Simulation summary

formula	case	functional	remark	BE(Rh 3d5/2) relative to the Fermi edge with single-line experimental calibration [eV]	ΔEB(Rh 3d5/2) relative to the substrate line [eV]
Rh(111) (clean surface)	surface Rh atom (bonded to 9 Rh, and to Cl of the adsorbate; level with the adsorbate-free surface's top heavy atom; one of 6 alike) beside reacted WCl6 (split into Cl5W (on Rh) and Cl (on Rh)), at a coverage of 1.01/nm²	PBEsol ΔSCF on r²SCAN+rVV10 geometries	its lab check passed, but had no case like this; other products may be lower	306.89	-0.33